Calculated properties

Calculations on the Ru_i defect in α-Al2O3 (R-3c) (charge -1, spin 1/2, about C1 symmetry, nucleus: Al with 6 O at 1.86 to 2.05 Å, 2.88 Å from the atom with the most spin) with DD-PBE0 on HSE06 geometries (remark: this charge is never the stable one; the isotropic part lacks core polarization) yield an isotropic ²⁷Al hyperfine coupling a of -10.7 MHz and an axial ²⁷Al hyperfine coupling b (A∥ = a + 2b) of 1.30 MHz.
With r2SCAN on HSE06 geometries, we obtain for the Hf_Al–Mg_Al complex in w-AlN (charge +1, spin 1/2, about Cs symmetry, nucleus: Al with 4 N at 1.87 to 1.91 Å, 1.91 Å from the atom with the most spin, mean of 2 alike) (remark: the isotropic part lacks core polarization) an isotropic ²⁷Al hyperfine coupling a of -22.5 MHz and an axial ²⁷Al hyperfine coupling b (A∥ = a + 2b) of 0.68 MHz.